According to DFT-LDA, BeZn2SeTe2 (11-20) in No. 156 (8.2 Å film) has a calculated band gap of 1.90 eV.
According to MS1, Li substituting for Be in Sr3BeN2O in P4/mmm (1 in 4) has a substitution energy of 2.78 eV.
According to GGA-PBEsol, the neutral point defect V(C) (site 3 of 5) in Si6C5Ge in No. 6 (24-atom cell) has a density of states within about 0.4 eV of the Fermi level of 0.134 states/eV per atom.
At the GGA-PBEsol level, Fe substituting for Co (next to 4 Co and 8 Pt) in Co5Pt3Pd2 in P4/mmm (20% Fe) shows a density of states within about 0.4 eV of the Fermi level of 1.127 states/eV per atom, a spin polarisation near the Fermi level of -61.24 %, a net spin moment of the cell of 12.11 μB and a largest spin moment on one atom of 2.862 μB.
At the r2SCAN meta-GGA level, Cd2SnO4 (1 0 0) in No. 12 (10.0 Å film) shows an ionization potential of 6.37 eV.
According to HSE12s, ordered VSnS1.5Se2.5 in No. 8 has a net moment of 0.22 μB per atom.
At the DFT-LDA level, AuCuSnBi (11-20) in No. 156 (4.4 Å film) shows a density of states within about 0.2 eV of the Fermi level of 0.493 states/eV per atom.
At the BLYP level, the (001) surface of Al2O3 in P21/c (5.0 Å film) shows an ionization potential of 6.76 eV.
According to HSE06+D3(BJ), ordered Hf0.5Zr0.5SSe in No. 6 has a calculated band gap of 1.34 eV.
At the HSE06 hybrid DFT level, SrIrCuO5 in C2/c (remark: doubtful: it includes the strain energy of another functional's geometry) shows an energy of formation of -1.13 eV per atom.
According to r2SCAN meta-GGA, Rh2Pt3 (1 0 1) in No. 139 (8.1 Å film) has a mean distance to the nearest neighbour of 2.639 Å, a distance between the film's outermost nuclei of 7.231 Å and a shortest distance between two atoms of 2.573 Å.
According to HISS, the neutral point defect V(Zr) in a sheet of Zr2TiS6 (27-atom cell) (remark: doubtful) has an ionization potential of 7.47 eV.
According to HSEsol, CaRuO3 (0 0 1) in No. 62 (5.3 Å film) has an ionization potential of 4.50 eV.
According to vdW-DF3-opt2, Nb2Ru in No. 69 has a volume of 16.4 Å³ per atom.
At the vdW-DF2 level, W2Pt3Pd (1 1 0) in No. 25 (4.5 Å film) (remark: doubtful: it includes the strain energy of another functional's geometry) shows a surface energy of 1.32 J/m².
At the HSE06 hybrid DFT level, ScTiIrNi (1 1 0) in No. 216 (6.6 Å film) shows a density of states within about 0.2 eV of the Fermi level of 0.601 states/eV per atom.